compound; symmetry; functional; shear elastic modulus [GPa]; E [GPa]
hexagonal Ti5Ga3O; P6_3/mcm, no. 193; r2SCAN; 96; 236
orthorhombic LiNiAsO4; Imma, no. 74; r2SCAN+U; 79; 202
orthorhombic MnPd6Zn5; Cmmm, no. 65; r2SCAN; 60; 159
tetragonal TiOF; P4/mmm, no. 123; r2SCAN+D4; 105; 269